Formula & Symmetry & Case & Theory & Result \\
\hline
Sn$_4$Ge$_4$SSe$_7$ & Pm, No. 6 & - & r2SCAN+rVV10 & lattice constant a 4.567 Å; lattice constant b 7.864 Å; lattice constant c 11.15 Å \\
GdVO4 & I41/amd & Sc substituting for Gd, 1 in 6 & DFT-PBEsol & lattice constant a 7.132 Å; lattice constant c 6.244 Å; mean distance from the doped site to its 8 nearest neighbours 2.286 Å; change in volume per atom -2.285 % \\